DFT results

Q: What does r²SCAN give for tetragonal Ta<sub>8</sub>N in P4<sub>2</sub>/mnm, tetragonal?
A: The R at λ = 450 nm is 48 %, the R at λ = 550 nm is 52 %, the R at λ = 633 nm is 55 % and the R at λ = 650 nm is 55 %.

Q: What does r²SCAN give for monoclinic HfMgSc<sub>2</sub>P<sub>4</sub> in P2/m, monoclinic?
A: The DOS(E<sub>F</sub>) is 0.11 per eV per atom.

Q: What does r²SCAN shifted to the HSE06 gap give for orthorhombic Al<sub>2</sub>SrO<sub>4</sub> in Ama2, orthorhombic?
A: The direct absorption onset at α = 1 μm⁻¹ is 6.43 eV, the calculated optical absorption onset relative to E<sub>g</sub> is 0.87 eV, the direct absorption onset at α = 10 μm⁻¹ is 6.98 eV, the optical absorption coefficient for vertical transitions at a wavelength of 589 nm is 0.00 per μm and the limiting efficiency of a 0.5-micrometre-thick solar cell based on the direct absorption spectrum is 0.0 %.

Q: What does r²SCAN give for tetragonal Rh<sub>4</sub>CoSc<sub>5</sub> in P4/mmm, tetragonal?
A: The bulk modulus B<sub>0</sub> is 139 GPa.

Task: estimate the r²SCAN result for triclinic TiSr<sub>4</sub>N<sub>4</sub> in P-1, triclinic.
Answer: energy above the ground-state hull 0.0 meV/atom, crystal binding energy relative to isolated atoms 4.59 eV per atom and crystal density 4.56 g/cm³

Task: estimate the r²SCAN+rVV10 result for triclinic C<sub>30</sub>H<sub>32</sub>N<sub>2</sub>O<sub>8</sub> in P-1, triclinic.
Answer: average volume per atom 8.8 Å3/atom

Task: estimate the r²SCAN+rVV10 result for trigonal CdHg<sub>2</sub>Cs<sub>3</sub>Cl<sub>9</sub> in P-3m1, trigonal.
Answer: principal component of the electric field gradient at the cadmium site 0.191 ×10²¹ V/m² and asymmetry parameter of the electric field gradient at Cd 0.00

Q: What does r²SCAN+U give for cubic KSrFeCmO<sub>6</sub> in F-43m, cubic?
A: The magnitude of the spin contribution to the iron magnetic moment in the presence of SOC is 3.67 Bohr magnetons, the abs(m<sub>s</sub>) on Cm (SOC) is 4.57 Bohr magnetons and the net μ<sub>spin</sub> (SOC) is 8.85 μB per formula unit.

Q: What does r²SCAN+rVV10 give for C3H2AgN3O2 in P21/c?
A: The bulk modulus B<sub>0</sub> is 33 GPa.

Q: What does r²SCAN give for MnSbS2 in R-3m?
A: The mean Bader charge on manganese atoms is 1.33 e, the mean Bader charge on antimony atoms is 0.47 e and the mean Bader charge on sulfur atoms is -0.90 e.

Q: What does r²SCAN give for orthorhombic SnPd<sub>5</sub>Y<sub>6</sub> in Cmmm, orthorhombic?
A: The DOS(E<sub>F</sub>) is 0.62 per eV per atom.

Task: estimate the r²SCAN+rVV10 result for orthorhombic Ca<sub>3</sub>SbP in Pmma, orthorhombic.
Answer: interband ε<sub>2</sub> at 0.5 eV 0.18, interband ε<sub>2</sub> at 0.75 eV 0.16, interband ε<sub>2</sub> at 1 eV 0.20, interband ε<sub>2</sub> at 1.25 eV 0.87, interband ε<sub>2</sub> at 1.5 eV 1.8 and interband ε<sub>2</sub> at 2 eV 3.5

Q: What does r²SCAN give for Y2IrSi in Amm2?
A: The ρλ along the worst axis is 57.7 ×10⁻¹⁶ Ω m².

Task: estimate the r²SCAN result for tetragonal Au<sub>6</sub>PdCa in P4/mmm, tetragonal.
Answer: closest Au–Au contact distance 2.85 Å, closest Pd–Au contact distance 2.91 Å and closest Ca–Au contact distance 2.94 Å

Q: What does r²SCAN give for YMnAl11 in C2/m?
A: The ρλ along the worst axis is 24.6 ×10⁻¹⁶ Ω m².

Task: estimate the r²SCAN result for tetragonal Al<sub>2</sub>Y<sub>5</sub>Te in I4/mcm, tetragonal.
Answer: mean Bader charge on yttrium atoms 1.22 e, mean Bader charge on aluminum atoms -2.04 e and mean Bader charge on tellurium atoms -1.82 e